First-principles data

compound  space group  theory  total magnetic moment per atom [μ_B/atom]
Hf-W-Mn compound HfWMn₄  F4̄3m  DFT-r2SCAN  0.00
Ag2Cu2F5  Cm  DFT-r2SCAN  0.11